[r²SCAN] Sc2SeP in No. 194: phonon contribution to the basal-plane electrical resistivity at room temperature = 14.94 micro-ohm cm, ρph(300 K) along c = 122.1 micro-ohm cm, total EPC strength λ = 0.222, electronic mean free path ℓ at room temperature = 8.507 nm
[GGA-PBEsol] SrZnSi3 in I4mm: phonon contribution to the basal-plane electrical resistivity at room temperature = 11.15 micro-ohm cm, ρph(300 K) along c = 84.72 micro-ohm cm, total EPC strength λ = 0.572, electronic mean free path ℓ at room temperature = 8.535 nm
[r²SCAN] SrMgZn2Ga2 in P-3m1: phonon contribution to the basal-plane electrical resistivity at room temperature = 17.17 micro-ohm cm, ρph(300 K) along c = 27.69 micro-ohm cm, total EPC strength λ = 0.436, electronic mean free path ℓ at room temperature = 8.914 nm
[r²SCAN] AlY3Mg2 in No. 164: phonon contribution to the basal-plane electrical resistivity at room temperature = 40.13 micro-ohm cm, ρph(300 K) along c = 40.46 micro-ohm cm, total EPC strength λ = 0.312, electronic mean free path ℓ at room temperature = 4.628 nm
[r²SCAN] TaTi2AlB8 in P6/mmm: phonon contribution to the basal-plane electrical resistivity at room temperature = 13.87 micro-ohm cm, ρph(300 K) along c = 21.54 micro-ohm cm, total EPC strength λ = 0.347, electronic mean free path ℓ at room temperature = 11.59 nm
[GGA-PBEsol] CoTiSi in No. 189: phonon contribution to the basal-plane electrical resistivity at room temperature = 155.2 micro-ohm cm, ρph(300 K) along c = 56.56 micro-ohm cm, total EPC strength λ = 0.424, electronic mean free path ℓ at room temperature = 2.027 nm
[r²SCAN] TiTaN2 in No. 157: phonon contribution to the basal-plane electrical resistivity at room temperature = 78.41 micro-ohm cm, ρph(300 K) along c = 99.80 micro-ohm cm, total EPC strength λ = 0.938, electronic mean free path ℓ at room temperature = 2.935 nm
[r²SCAN] RhZrMg in No. 129: phonon contribution to the basal-plane electrical resistivity at room temperature = 20.80 micro-ohm cm, ρph(300 K) along c = 38.24 micro-ohm cm, total EPC strength λ = 0.312, electronic mean free path ℓ at room temperature = 8.498 nm